DFT-PBEsol run on trigonal LaAl₂Ge₂ (lanthanum aluminum germanide) (space group P3̄m1) finished: formation energy = -0.46 eV atom⁻¹
DFT-PBEsol run on orthorhombic ordered Ta₀.₅Nb₀.₅N (space group Pmm2) finished: formation energy = -1.37 eV atom⁻¹
rSCAN run on cubic Nb₄Co₄Sn₃Pb intermetallic (space group P4̄3m) (remark: doubtful: it includes the strain energy of another functional's geometry) finished: formation energy = -0.24 eV atom⁻¹
DFT-PBEsol run on Au6CdZrSe3S3 (space group R3) finished: formation energy = -0.25 eV atom⁻¹
r2SCAN+D3(BJ) run on monoclinic ordered GaS₀.₂₅Se₀.₇₅ (space group Cm) finished: formation energy = -0.71 eV atom⁻¹
PET-OMat-S (machine-learned potential) run on FeOCl-type titanium nitride iodide (remark: doubtful: it includes the strain energy of another functional's geometry) finished: formation energy = -1.24 eV atom⁻¹
rev-vdW-DF2 run on monoclinic MoReS₄ (molybdenum rhenium sulfide) (space group Pm), sheet, 1 layer finished: formation energy = -0.68 eV atom⁻¹
TPSS run on monoclinic ordered LaTa₀.₅Nb₀.₅O₄ (space group P2) (remark: doubtful: it includes the strain energy of another functional's geometry) finished: formation energy = -3.16 eV atom⁻¹
PET-OMat-S (machine-learned potential) run on orthorhombic TaPtAl₂ intermetallic (space group Pmc2₁) finished: formation energy = -0.46 eV atom⁻¹
MACE-MPA-0 (machine-learned potential) run on monoclinic TiVSnS₆ (titanium vanadium tin sulfide) (space group Cm) (remark: doubtful: it includes the strain energy of another functional's geometry) finished: formation energy = -0.76 eV atom⁻¹
AM05 run on orthorhombic bismuth selenochloride (space group Pnma) (remark: doubtful: it includes the strain energy of another functional's geometry) finished: formation energy = -0.69 eV atom⁻¹
DFT-PBEsol run on HfTi2Zr3N4 (space group Cm) finished: formation energy = -1.51 eV atom⁻¹
DFT-r2SCAN run on orthorhombic ordered K₀.₅Na₀.₅Al₀.₅Ga₀.₅Te₂ (space group I222) finished: formation energy = -0.83 eV atom⁻¹
DFT-PBE run on monoclinic TiTa₂Al₉ intermetallic (space group C2/m) (remark: doubtful: it includes the strain energy of another functional's geometry) finished: formation energy = -0.35 eV atom⁻¹
RPBE run on triclinic Hg₂Mg₃ZnSe₆ (mercury magnesium zinc selenide) (space group P1) finished: formation energy = -0.86 eV atom⁻¹
SevenNet-l3i5 (machine-learned potential) run on Ba4Zr3SnP4Cl4, sheet finished: formation energy = -1.14 eV atom⁻¹